Calculated properties

[DFT-r2SCAN] VCd3 (Pm-3m), -1.5% uniaxial strain along [110], other dimensions held (remark: not the ground state): density of states within about 0.2 eV of the Fermi energy = 0.636 states/eV per atom, ⟨vF⟩ = 4.879 10⁵ m/s, DOS spin polarization near EF = 22.78 %, largest atomic spin magnetic moment = 2.686 μB, E_strain = 1.534 meV/atom, stress along the uniaxial loading direction (positive for tension) = -1.842 GPa
[r2SCAN-L] V3W (Immm): density of states within about 0.2 eV of the Fermi energy = 1.358 states/eV per atom, ⟨vF⟩ = 3.452 10⁵ m/s